Calculated properties

According to r2SCAN+rVV10, Tl2AgIrCl6 (space group Fm-3m) has a mean Bader basin volume V_Bader of Tl of 30.7 Å3, a mean Bader basin volume V_Bader of Ag of 16.8 Å3, a mean Bader basin volume V_Bader of Ir of 14.7 Å3 and a mean Bader basin volume V_Bader of Cl of 25.3 Å3.
At the r2SCAN level, YRh5Si2 (space group Immm) shows a mean Bader basin volume V_Bader of Y of 14.8 Å3, a mean Bader basin volume V_Bader of Rh of 17.9 Å3 and a mean Bader basin volume V_Bader of Si of 10.0 Å3.
At the r2SCAN+U level, Cu3CoF8 (space group P1) shows a mean Bader basin volume V_Bader of Cu of 9.5 Å3, a mean Bader basin volume V_Bader of Co of 9.2 Å3 and a mean Bader basin volume V_Bader of F of 14.3 Å3.
At the r2SCAN level, NaCeOsH6 (space group F-43m) shows a mean Bader basin volume V_Bader of Na of 8.6 Å3, a mean Bader basin volume V_Bader of Ce of 19.9 Å3, a mean Bader basin volume V_Bader of Os of 18.6 Å3 and a mean Bader basin volume V_Bader of H of 8.1 Å3.